optB86b-vdW gives ThCr2Si2-type Rh2BaAs2 an enthalpy of formation of -0.8 eV atom⁻¹.
PBEsol gives Ti2Ta3CN4 (P3m1, trigonal) an enthalpy of formation of -1.2 eV atom⁻¹.
PET-OMat-S (machine-learned potential) predicts that Bi4PbSnZnBe (I-4, tetragonal) has an enthalpy of formation of 0.2 eV atom⁻¹.
r²SCAN gives TiCu2Ga (Fm-3m) an enthalpy of formation of -0.3 eV atom⁻¹.
r2SCAN+SOC gives BeSr2As2 (Cmc21, orthorhombic) an enthalpy of formation of -1.1 eV atom⁻¹.
HSE06 gives AlZn2AuLa (Imm2, orthorhombic) (remark: doubtful: it includes the strain energy of another functional's geometry) an enthalpy of formation of -0.6 eV atom⁻¹.
PBEsol predicts that BaSe2S (P-421m, tetragonal) has an enthalpy of formation of -1.1 eV atom⁻¹.
PET-MAD-S 1.6 (machine-learned potential) predicts that Zr2Ta2SiGe (Cmcm) has an enthalpy of formation of -0.7 eV atom⁻¹.
WC gives TaCuAg2Te4 (P-42m, tetragonal) (remark: doubtful: it includes the strain energy of another functional's geometry) an enthalpy of formation of -0.2 eV atom⁻¹.
optB88-vdW predicts that ZrNbP (I4/mmm) has an enthalpy of formation of -1.0 eV atom⁻¹.
r2SCAN+D3(BJ)-ATM gives SnPd2Ba (R-3m, rhombohedral) an enthalpy of formation of -0.7 eV atom⁻¹.
SOGGA predicts that InTi2N (R-3m, rhombohedral) has an enthalpy of formation of -1.2 eV atom⁻¹.
vdW-DF3-opt2 gives SnCd (Pm-3m, cubic) an enthalpy of formation of 0.1 eV atom⁻¹.
r²SCAN gives Mo2WH3 (Cmcm) an enthalpy of formation of 0.1 eV atom⁻¹.
PBEsol predicts that HgAuCsTe2 (Cmme, orthorhombic) has an enthalpy of formation of -0.4 eV atom⁻¹.
PBEsol predicts that In2Pt (I4/mcm, tetragonal) has an enthalpy of formation of -0.4 eV atom⁻¹.
r2SCAN+rVV10 gives GaIn5P4As2 (P3m1, trigonal) an enthalpy of formation of -0.3 eV atom⁻¹.
r²SCAN gives barium yttrium tantalate (Ba2YTaO6) (C2/m, monoclinic) an enthalpy of formation of -3.5 eV atom⁻¹.
AM05 predicts that NbLaCa2O6 (C2/m, monoclinic) has an enthalpy of formation of -3.1 eV atom⁻¹.
LAK gives lanthanum tungsten nitride (LaWN3) (Pm, monoclinic) (remark: doubtful: it includes the strain energy of another functional's geometry) an enthalpy of formation of -1.2 eV atom⁻¹.
PBEsol gives AuRu2Y3 (P4/mmm, tetragonal) an enthalpy of formation of -0.5 eV atom⁻¹.
HSE06 gives PtCuRu2O8 (Immm, orthorhombic) an enthalpy of formation of -0.6 eV atom⁻¹.
r²SCAN gives TiSn2C3 (P63mc) an enthalpy of formation of 0.4 eV atom⁻¹.
r²SCAN predicts that Ni2ZrSc (Fm-3m, cubic) has an enthalpy of formation of -0.4 eV atom⁻¹.
PET-OMat-S (machine-learned potential) gives V2CSb (P63/mmc, hexagonal) an enthalpy of formation of -0.3 eV atom⁻¹.
r²SCAN gives Al2NiPtTi2 (P-6m2, hexagonal) an enthalpy of formation of -0.7 eV atom⁻¹.
PBEsol predicts that AlInCaF6 (P312, trigonal) has an enthalpy of formation of -3.2 eV atom⁻¹.
TM gives In4ScLuS8 (C2/m, monoclinic) (remark: doubtful: it includes the strain energy of another functional's geometry) an enthalpy of formation of -1.1 eV atom⁻¹.
PET-MAD-S 1.6 (machine-learned potential) predicts that Sc2RuIn (P4/mmm) has an enthalpy of formation of -0.7 eV atom⁻¹.
r²SCAN predicts that ZnHgCd2S4 (Amm2, orthorhombic) has an enthalpy of formation of -0.7 eV atom⁻¹.
optB88-vdW predicts that Ti3C (R-3c, rhombohedral) (remark: doubtful: it includes the strain energy of another functional's geometry) has an enthalpy of formation of -0.5 eV atom⁻¹.
optB88-vdW predicts that CaBa3Te4 (Cmmm, orthorhombic) has an enthalpy of formation of -1.9 eV atom⁻¹.